First-principles data

Sr substituting for Y in LaYAgZn (P4mm) (1 in 8) was studied in r²SCAN, where its lattice constant a equals 3.686 Å, its lattice constant c equals 7.471 Å, its mean distance from the doped site to its 8 nearest neighbours equals 3.221 Å and its change in volume per atom equals 1.333 %.